DFT results

compound	symmetry	case	theory	remark	result
Ta	#229	Fe hopping between interstitial positions	optB86b-vdW on r2SCAN geometries	not checked against measurements	solution energy at the highest saddle (against bulk Fe) 2.85 eV
Mo1 Si2	#139	Cd hopping between interstitial positions	RPBE on r2SCAN geometries	not checked against measurements; may not be converged with the cell's size; a lower, disordered structure isn't counted	solution energy at the highest saddle (against bulk Cd) 8.25 eV
TaN	P-62m	Mg migration by the interstitial mechanism	optB86b-vdW on r2SCAN geometries	not checked against measurements; may not be converged with the cell's size	solution energy at the highest saddle (against bulk Mg) 10.15 eV
B2 Ti1	#191	Re hopping between interstitial positions	RPBE on r2SCAN geometries	not checked against measurements; may not be converged with the cell's size	solution energy at the highest saddle (against bulk Re) 13.17 eV
B2 Zr1	#191	Na hopping between interstitial positions	PBEsol on r2SCAN geometries	not checked against measurements; may not be converged with the cell's size	solution energy at the highest saddle (against bulk Na) 12.31 eV
Ti	#194	Rh hopping between interstitial positions	PBEsol on r2SCAN geometries	not checked against measurements	solution energy at the highest saddle (against bulk Rh) 0.87 eV
Si2 W1	#139	Re hopping between interstitial positions	r2SCAN	not checked against measurements; may not be converged with the cell's size	solution energy at the highest saddle (against bulk Re) 9.69 eV